DFT results

According to HSE06@PBE, a sheet of GeBiInTe4 has a calculated smallest direct gap of 1.083 eV.

At the GFN1-xTB (tight binding) level, copper(I) bromide-V (at 6 GPa) shows a calculated smallest direct gap of 0.943 eV. In the lab, CuBr (F-43m) at ambient pressure shows a band gap of 3.0 eV (approximate).

According to PBE0, Mg$_{2}$TeS (space group P-4m2) has a calculated smallest direct gap of 3.232 eV.

According to HSE06@PBE, a sheet of SnHfO3 has a calculated smallest direct gap of 5.000 eV.

At the DFT (LDA) level, a 2D form of HfZrS$_{4}$ (in-plane ε$_{xx}$ = ε$_{yy}$ = -1%) shows a calculated smallest direct gap of 0.861 eV.

According to DFT-HSE06, actinium chloride (AcCl$_{3}$) (space group P6$_{3}$/m) (lattice fixed to that of AcBr$_{3}$) has a calculated smallest direct gap of 6.487 eV.

At the DFT-PBE level, HfSnS4 (space group P-3m1) (+1% uniaxial strain along [11-20], other dimensions held) shows a calculated smallest direct gap of 1.707 eV.

At the DFT-PBEsol level, BeZnO$_{2}$ (space group P3m1) (ε$_{biax}$ = -0.75% in the (0001) plane) shows a calculated smallest direct gap of 2.054 eV.

At the GW (G0W0 from LDA) level, GaAlN2 (space group P3m1) shows a calculated smallest direct gap of 4.124 eV.

At the DFT-PBE level, Al$_{4}$PSb$_{3}$ (space group Pmm2) (ε$_{biax}$ = +1% in the (001) plane) shows a calculated smallest direct gap of 0.671 eV.

According to rev-vdW-DF2, alpha-tin monosulfide (ε$_{biax}$ = +2.4% in the (100) plane) has a calculated smallest direct gap of 1.171 eV. When unstrained SnS (orthorhombic, Pnma) is measured, the smallest direct gap is 1.3 eV (bulk).

At the PBE0@PBE level, B1 potassium chloride (ε$_{biax}$ = -3.6% in the (001) plane) shows a calculated smallest direct gap of 7.291 eV. In the lab, unstrained KCl (rock-salt, Fm-3m) shows a band gap of 8.5 eV (approximate).